First-principles data

A neutral vacancy on the antimony sublattice in tetradymite-type Sb₂SeTe₂ (35-atom cell, chemical potentials of the pure elements) was studied in LDA, where its defect formation enthalpy ΔH_f equals 1.95 eV.
A neutral germanium-on-tin antisite (site 2 of 2) in Ge₃Sn (P3m1, trigonal) (supercell size: 32 atoms, chemical potential limit: Sn-rich) was studied in PBEsol, where its defect formation enthalpy ΔH_f equals -0.13 eV.
Within SevenNet-l3i5+D3(BJ) (machine-learned potential), a neutral vacancy on the oxygen sublattice (site 8 of 14) in silicon(IV) oxide (Cm, monoclinic) (supercell size: 36 atoms, chemical potential limit: O-rich) is found to have a defect formation enthalpy ΔH_f of 5.33 eV.
Within PET-OMat-S+D3(BJ) (machine-learned potential), a neutral phosphorus-on-germanium antisite in chalcopyrite-type zinc germanium diphosphide (32-atom cell, chemical potentials of the pure elements) is found to have a defect formation enthalpy ΔH_f of 0.84 eV.